HSE06 gives KNH2 [P21/m] a calculated energy gap of 3.58 eV.